When Ni7Ge (space group Fm-3m, cubic) is calculated with r²SCAN (remark: metallic, and in good metals electrons carry most of the heat), the Wiedemann–Franz estimate of the electron thermal conductivity in PBEsol at 300 K is 79 W/(m K), the B/G is 2.20, the longitudinal sound velocity is 6.02 km/s, the shear wave velocity is 3.20 km/s, the average sound velocity is 3.58 km/s, the Debye temperature is 482 K and the minimum lattice thermal conductivity is 1.4 W/(m K).